DFT results

At the DFT-r2SCAN level, SrZrZn4 (space group P6/mmm, hexagonal) shows an elastic constant (C11) of 158 GPa, an elastic constant (C12) of 41.4 GPa, an elastic constant (C13) of 23.7 GPa, an elastic constant (C33) of 107 GPa and an elastic constant (C44) of 25.9 GPa.

According to DFT-r2SCAN, Y3O3S (space group R-3) has an elastic constant (C11) of 201 GPa, an elastic constant (C12) of 91.8 GPa, an elastic constant (C13) of 65.8 GPa, an elastic constant (C33) of 175 GPa, an elastic constant (C44) of 68.1 GPa and an elastic constant (C14) of 0.2 GPa.

According to DFT-r2SCAN, CdAl4P4Se (space group R3m, rhombohedral) has an elastic constant (C11) of 144 GPa, an elastic constant (C12) of 51.3 GPa, an elastic constant (C13) of 44.6 GPa, an elastic constant (C33) of 166 GPa, an elastic constant (C44) of 33.9 GPa and an elastic constant (C14) of -11.7 GPa.

At the DFT-r2SCAN level, Pt5InP (space group P4/mmm, tetragonal) shows an elastic constant (C11) of 299 GPa, an elastic constant (C12) of 226 GPa, an elastic constant (C13) of 159 GPa, an elastic constant (C33) of 341 GPa, an elastic constant (C44) of 50.6 GPa and an elastic constant (C66) of 132 GPa.

According to DFT-r2SCAN, V2Fe3Ni4 (space group C2/m, monoclinic) has an elastic constant (C11) of 298 GPa, an elastic constant (C12) of 141 GPa, an elastic constant (C13) of 109 GPa, an elastic constant (C22) of 224 GPa, an elastic constant (C23) of 168 GPa and an elastic constant (C33) of 282 GPa.

At the DFT-r2SCAN level, Ba13Mg2 (space group P-1) shows an elastic constant (C45) of -0.1 GPa, an elastic constant (C46) of 1.1 GPa and an elastic constant (C56) of 0.4 GPa.

At the r2SCAN+U level, Sr2Mo2O5N (space group Pmmm, orthorhombic) shows an elastic constant (C44) of 79.3 GPa, an elastic constant (C55) of 85.6 GPa and an elastic constant (C66) of 85.0 GPa.

At the r2SCAN+rVV10 level, C3H9ClN2O2 (space group P21, monoclinic) shows an elastic constant (C11) of 37.1 GPa, an elastic constant (C12) of 24.8 GPa, an elastic constant (C13) of 11.2 GPa, an elastic constant (C22) of 33.6 GPa, an elastic constant (C23) of 14.8 GPa and an elastic constant (C33) of 26.2 GPa.

At the DFT-r2SCAN level, Sc5MgIn2 (space group Amm2) shows an elastic constant (C44) of 39.1 GPa, an elastic constant (C55) of 27.7 GPa and an elastic constant (C66) of 49.5 GPa.

At the DFT-r2SCAN level, FeNi4 (space group Immm, orthorhombic) shows an elastic constant (C44) of 138 GPa, an elastic constant (C55) of 58.3 GPa and an elastic constant (C66) of 128 GPa.

At the DFT-r2SCAN level, SrNb4O8 (space group Cm, monoclinic) shows an elastic constant (C46) of -12.7 GPa.

At the DFT-r2SCAN level, Nb6Mo5Ru (space group Immm, orthorhombic) shows an elastic constant (C44) of 71.3 GPa, an elastic constant (C55) of 138 GPa and an elastic constant (C66) of 72.1 GPa.